Formula; Case; Theory; Remark; Arrhenius activation energy E_a,des for desorption of the intact molecule, T = 250 °C [eV]; log10[k_des,mol (s⁻¹)] at 150 °C; log10[k_des,mol (s⁻¹)] at 250 °C; log10[k_des,mol (s⁻¹)] at 350 °C; log10[k_des,mol (s⁻¹)] at 450 °C
amorphous HfO2 with 6.7 OH per 100 Å² of surface; GeCl4 adsorbed, supercell area of 1.19 nm²; transition-state theory on ωB97M-V//r²SCAN+rVV10; "not checked against measurements; one patch of a glass that a learned potential made"; 1.19; 3.6; 6.3; 8.2; 9.5